According to LAK on r²SCAN geometries, a Ga atom (bonded to 5 O; 4.00 Å from the defect) at an O vacancy (charge +2; the missing O was bonded to 3 Ga; nearest metals Ga at 1.9 Å, Ga at 2.2 Å, Ga at 2.9 Å, Ga at 3.0 Å and Ga at 3.2 Å) in Ga₂O₃ in the amorphous phase (remark: such values missed their lab check; a learned potential made the glass; includes a lasting rearrangement of the glass) has a quadrupole interaction constant C_Q of the ⁷¹Ga nucleus of 8.4 MHz.

According to harmonic transition-state theory on RPBE//rev-vdW-DF2, the reaction AlH(CH3)2* → Al(CH3)2* + H* on Al-terminated RuAl(100) precovered with 1.9 chd per nm² (1.61 nm² cell, chd: 1,3-cyclohexadiene) (remark: the program warned about an electronic state) has a log10(k_f/s⁻¹) at 200 °C of 4.6, a log10(k_f/s⁻¹) at 300 °C of 6.2, a log10(k_f/s⁻¹) at 400 °C of 7.4, a 300 °C reverse rate constant per site at unit coverages, log10(k/s⁻¹) of 12.8 and a log10 of the reactive sticking probability at 300 °C, assuming no blocking by the layer of -4.2.